First-principles data

Calculations on Heusler Fe2MnGe with r2SCAN yield a bulk modulus K of 134 GPa. Calculations on rhombohedral magnesium orthotellurate (Mg3TeO6) in R-3 with r2SCAN yield a bulk modulus K of 137 GPa. With r2SCAN+rVV10, we obtain for monoclinic PrGaTe2 in P2_1/m a bulk modulus K of 53 GPa. With r2SCAN, we obtain for orthorhombic YWN2 in Pnma a bulk modulus K of 242 GPa.